First-principles data

| Formula | Symmetry | Functional | Remark | Result |
|---|---|---|---|---|
| NdCo2Ge2 | I4/mmm | r2SCAN meta-GGA | - | net moment without 4f moments 0.00 μB per formula unit |
| In2Ni9Nd | P4/mbm | r2SCAN meta-GGA | - | net moment without 4f moments 0.00 μB per formula unit |
| Rh3Pr2Ge5 | Ibam | r2SCAN meta-GGA | - | net moment without 4f moments 0.00 μB per formula unit |
| Co2Nd5O12 | P1 | r2SCAN+U | - | net moment without 4f moments 0.00 μB per formula unit |
| PaTm2Tl2S6 | C2/m | r2SCAN+rVV10 | - | net moment without 4f moments 1 μB per formula unit; magnetisation without 4f moments 0.038 T |
| ReTmBa2O6 | Fm-3m | r2SCAN meta-GGA | 4f levels left out | net moment without 4f moments 2 μB per formula unit; magnetisation without 4f moments 0.16 T; spin polarisation at Fermi level percent without 4f moments 100 |
| Ba2NdIrO6 | Fm-3m | r2SCAN meta-GGA | 4f levels left out | net moment without 4f moments 2 μB per formula unit; magnetisation without 4f moments 0.15 T; spin polarisation at Fermi level percent without 4f moments -100 |